First-principles data

Task: estimate the r2SCAN+rVV10 result for a TaN(111)/t-Hf0.5Zr0.5O2(100)/TaN(111) capacitor (P42/nmc film, Ta-terminated electrodes) under short-circuit boundary conditions (8 cation planes thick, ordered alloy, clamped to the polar phase's lattice, pseudocubic indices, fourfold axis in the plane along the polar phase's long axis, rock-salt TaN strained to fit the film, abrupt single-domain model, at the narrower of its two interfaces) (remark: not checked against measurements; some inner layers became distorted; an electrode reconstructed; the film reconstructed here).
Answer: areal density of contacts from the film's Hf to the electrode's N 1.3 per nm², shortest length of contacts from the film's Hf to the electrode's N 2.25 Å, mean length of contacts from the film's Hf to the electrode's N 2.25 Å, areal density of contacts from the film's Zr to the electrode's Ta 16.4 per nm², shortest length of contacts from the film's Zr to the electrode's Ta 2.76 Å and mean length of contacts from the film's Zr to the electrode's Ta 3.54 Å